| crystal | space group | case | functional | result |
|---|---|---|---|---|
| MnCr2GeS6 | R3 | P_S defect (site 2 of 2), substitution level 1/18 | PBEsol+DMFT | largest lasting moment of a d shell in the paramagnet 2.938 μB; largest instantaneous moment of a d shell 3.208 μB |
| Ru2Pt2NiAl5(1 1 0) surface | P4/mmm | film thickness 6.4 Å | PBEsol+DMFT | largest lasting moment of a d shell in the paramagnet 0.099 μB; largest instantaneous moment of a d shell 1.413 μB; mass enhancement of the quasiparticles 1.129 |